First-principles data

HSE06@PBE run on trisilicon tetranitride (Si3N4), (0001)-oriented film, approx. thickness 7 Å, Sb instead of the outermost N finished: computed band gap = 2.38 eV
r2SCAN meta-GGA run on (111)-oriented dicesium tin hexaiodide double perovskite surface, 13.9 Å thick film finished: computed band gap = 0.71 eV
GGA-PBE run on TiS (P-6m2), (11-20) surface, 9.6 Å film finished: computed band gap = 0.00 eV
GGA-PBE run on (100)-oriented bct elemental tin surface (I4/mmm), 6.0 Å thick film finished: computed band gap = 0.00 eV; vs experiment: bulk Sn (α, Fd-3m): band gap = 0.0 eV (300 K)
optB88-vdW run on (001)-oriented SnRh surface (P2_13), 7.7 Å thick film finished: computed band gap = 0.00 eV
GGA-PBE run on CuPt-ordered Ga2AsSb (R3m), (11-20) surface, 4.2 Å film finished: computed band gap = 1.20 eV; vs experiment: bulk GaAs0.5Sb0.5 (alloy, F-43m): band gap = 0.81 eV
HSE06@PBE run on In2SeS (R3m), two-dimensional crystal, number of layers: 1 finished: computed band gap = 2.45 eV
HSE06 hybrid DFT run on Li2SnN2 (P-3m1) finished: computed band gap = 3.19 eV